Simulation summary

We ran r2SCAN ΔSCF on an O atom (neighbours Ga at 1.92 Å (which has 5 O), Zn at 1.97 Å (3 O), In at 2.30 Å (5 O), In at 2.37 Å (6 O); 3.67 Å from the defect) at an O vacancy (charge +2; the missing O was bonded to 1 In, 1 Ga and 1 Zn; nearest metals Zn at 2.3 Å, Zn at 2.8 Å, Ga at 3.0 Å, Ga at 3.0 Å and In at 3.2 Å) in InGaZnO₄ (amorphous, quench rate = 3 K/ps) (remark: not checked against measurements; a learned potential made the glass; without the cell's charged background, about 0.2 eV higher per unit of positive charge) and found that its O 1s core-level binding energy shift relative to the O average in the defect-free film is 0.53 eV.